DFT-PBE predicts that monoclinic GeSi₃C (Cm) has a density of states within about 0.2 eV of the Fermi level of 0.044 states/eV per atom.
DFT (LDA) gives WC-type vanadium monocarbide (+2% biaxial strain parallel to (0001)) a density of states within about 0.2 eV of the Fermi level of 1.153 states/eV per atom, a mean Fermi velocity of 2.402 10⁵ m/s, a largest spin moment on one atom of 0.000 μB, an energy relative to the unstrained cell of 12.24 meV/atom and a mean in-plane stress, positive in tension of 11.06 GPa.
DFT (LDA) gives rhombohedral SnGeSb₂S₅ (R3m) a density of states within about 0.2 eV of the Fermi level of 0.131 states/eV per atom.
revPBE predicts that WC-type NbN (P-6m2) has a density of states within about 0.2 eV of the Fermi level of 0.112 states/eV per atom and an energy relative to the wurtzite structure of -375.8 meV/atom.
DFT-r2SCAN gives Ga3PSb2 (P3m1) a density of states within about 0.2 eV of the Fermi level of 0.030 states/eV per atom.
DFT-PBE predicts that orthorhombic Ge₃Si₅ (Amm2) (lattice parameters set to Pb₃Si₅ values) has a density of states within about 0.2 eV of the Fermi level of 0.060 states/eV per atom.
DFT-PBEsol gives Ru5Pt3 (P-6m2) (+2.4% biaxial strain in the (0001) plane) a density of states within about 0.2 eV of the Fermi level of 1.154 states/eV per atom, an energy relative to the unstrained cell of 26.53 meV/atom and a mean in-plane stress, positive in tension of 12.11 GPa.
DFT-r2SCAN gives tetragonal ScCu₂ (I4/mmm) a density of states within about 0.2 eV of the Fermi level of 0.353 states/eV per atom and a mean Fermi velocity of 5.391 10⁵ m/s.
DFT (LDA) predicts that hexagonal GdAgGe (P6̄2m) (+1.6% biaxial (0001) strain at constant perpendicular cell length) has a density of states within about 0.2 eV of the Fermi level of 0.207 states/eV per atom, a spin polarisation near the Fermi level of -26.09 % and a largest spin moment on one atom of 6.932 μB.
DFT-PBE predicts that tetragonal copper(II) oxide (P4₂/mmc) (-1.5% biaxial strain parallel to (001)) has a density of states within about 0.2 eV of the Fermi level of 0.562 states/eV per atom, a mean Fermi velocity of 2.955 10⁵ m/s, an energy relative to the unstrained cell of 3.956 meV/atom and a mean in-plane stress, positive in tension of -2.852 GPa.
DFT-PBE predicts that trigonal RuRh (P3̄m1) has a density of states within about 0.2 eV of the Fermi level of 1.073 states/eV per atom, a mean Fermi velocity of 4.329 10⁵ m/s, a Drude plasma energy (mean over directions) of 7.270 eV, a Drude plasma energy (in the basal plane) of 7.736 eV, a Drude plasma energy (along c) of 6.236 eV and a resistivity times mean free path, ρλ (mean over directions) of 5.060 10⁻¹⁶ Ω m².
WC gives tetragonal HfAu₂ (I4/mmm) a density of states within about 0.2 eV of the Fermi level of 0.475 states/eV per atom and a mean Fermi velocity of 3.086 10⁵ m/s.
DFT-PBEsol predicts that orthorhombic HfZr₃N₄ (Cmmm) has a density of states within about 0.2 eV of the Fermi level of 0.320 states/eV per atom.
DFT-PBE predicts that NiSi (F-43m) has a density of states within about 0.2 eV of the Fermi level of 0.492 states/eV per atom, a mean Fermi velocity of 8.319 10⁵ m/s and an energy relative to the Pnma structure of 736.7 meV/atom.
DFT-r2SCAN predicts that α-Sn (Fd-3m) (remark: doubtful) has a density of states within about 0.2 eV of the Fermi level of 0.029 states/eV per atom.
DFT-r2SCAN gives trigonal GaVC₂ (P3m1) (+3.6% biaxial strain parallel to (0001)) a density of states within about 0.2 eV of the Fermi level of 0.283 states/eV per atom.
DFT-PBEsol predicts that hexagonal manganese monosulfide (P6₃/mmc) (at p = 2 GPa) has a density of states within about 0.2 eV of the Fermi level of 0.571 states/eV per atom, a mean Fermi velocity of 3.895 10⁵ m/s, a spin polarisation near the Fermi level of -21.57 % and a largest spin moment on one atom of 1.897 μB. Measurements on MnS (α, Fm-3m) at ambient pressure find an ordered moment of 5 μB (for Mn, 4.2 K).
DFT-PBEsol predicts that orthorhombic TiWRu₃Ni₃ (Pmm2) (+1.5% biaxial strain parallel to (100)) has a density of states within about 0.2 eV of the Fermi level of 0.952 states/eV per atom, an energy relative to the unstrained cell of 5.244 meV/atom and a mean in-plane stress, positive in tension of 4.090 GPa.
DFT-PBEsol predicts that monoclinic TiVGe₂Si₂ (C2) (shear strain of +3.6% between the [010] and [100] directions) has a density of states within about 0.2 eV of the Fermi level of 0.356 states/eV per atom, an energy relative to the unstrained cell of 6.406 meV/atom and a shear stress of 4.091 GPa.
optB88-vdW gives Ba2Si3Ge (Imm2) (+3% uniaxial strain along [010]) a density of states within about 0.2 eV of the Fermi level of 0.333 states/eV per atom, an energy relative to the unstrained cell of 4.062 meV/atom and a uniaxial stress, positive in tension of 1.603 GPa.
DFT-PBEsol predicts that tetragonal Zr₂NbN₃ (I4/mmm) (uniaxially strained by +1% along [001]) has a density of states within about 0.2 eV of the Fermi level of 0.403 states/eV per atom.
DFT-PBE gives tetragonal WNi (P4/mmm) (-3.6% biaxial (001) strain at constant perpendicular cell length) a density of states within about 0.2 eV of the Fermi level of 0.944 states/eV per atom, a mean Fermi velocity of 4.140 10⁵ m/s, an energy relative to the unstrained cell of 72.94 meV/atom and a mean in-plane stress, positive in tension of -26.01 GPa.
DFT-r2SCAN gives B2 cobalt monoaluminide (-0.5% biaxial strain parallel to (110)) a density of states within about 0.2 eV of the Fermi level of 0.352 states/eV per atom, a mean Fermi velocity of 3.285 10⁵ m/s, an energy relative to the unstrained cell of 0.807 meV/atom and a mean in-plane stress, positive in tension of -2.311 GPa.
PBE+rVV10L predicts that orthorhombic HfZrTiN₃ (Imm2) has a density of states within about 0.2 eV of the Fermi level of 0.398 states/eV per atom.